Calculated properties

ThBi [No. 166]
functional: HSEsol
electronic DOS in a window of about ±0.2 eV centered on the Fermi energy: 0.778 states/eV per atom
⟨v$_{F}$⟩: 6.949 10⁵ m/s

manganese disilicide [No. 123]
functional: DFT (PBEsol)
electronic DOS in a window of about ±0.2 eV centered on the Fermi energy: 0.611 states/eV per atom
⟨v$_{F}$⟩: 5.054 10⁵ m/s
G$_{VRH}$: 102.0 GPa
polycrystalline Young's modulus (Hill): 256.7 GPa
elastic stiffness constant C$_{11}$: 351.1 GPa
elastic stiffness constant C$_{12}$: 40.97 GPa

HgSnBi$_{2}$ [No. 225]
functional: hybrid DFT (HSE06)
electronic DOS in a window of about ±0.2 eV centered on the Fermi energy: 0.473 states/eV per atom
⟨v$_{F}$⟩: 10.70 10⁵ m/s

CuPdNi$_{2}$Al$_{2}$ [No. 38]
functional: r2SCAN+rVV10
electronic DOS in a window of about ±0.2 eV centered on the Fermi energy: 0.442 states/eV per atom